Calculated properties

WC gives Zr3ScRu4 [Im-3m] (remark: doubtful: it includes the strain energy of another functional's geometry) an energy of mixing ΔE_mix (reference states: ZrRu and ScRu, both in space group Pm-3m) of -49.75 meV per atom.